DFT results

monoclinic ZrO2 (P21/c), N on O's site, charge -1, on the O site with 4 Zr at 2.15 to 2.27 Å, atom: Zr with 6 O at 2.07 to 2.28 Å and 1 N at 2.13 Å, 2.1 Å from the defect | r2SCAN ΔSCF (remark: such values missed their lab check, which had only other elements) | core-level Zr 3d binding-energy shift (relative to the perfect crystal): -0.65 eV | initial-state part of the Zr 3d shift (relative to the perfect crystal): -0.52 eV | final-state (screening) part of the Zr 3d shift (relative to the perfect crystal): -0.13 eV